[LAK on r2SCAN geometries] InGaZnO4 in a low-density amorphous state at 5.24 g/cm³, O atom (bonded to 3 In and 1 Zn; 3.37 Å from the defect) at an O vacancy holding one H (charge -1; as H on metal; the missing O was bonded to 2 In and 1 Zn; nearest metals In at 1.6 Å, In at 1.8 Å, Zn at 2.2 Å, Zn at 2.6 Å and In at 3.4 Å) (remark: such values missed their lab check; a learned potential made the glass; metals trap two of the electrons, and in HSE06 such forms are almost never as stable as charge +1; the sign means little, as η is near 1): quadrupole coupling C_Q of ¹⁷O = -3.28 MHz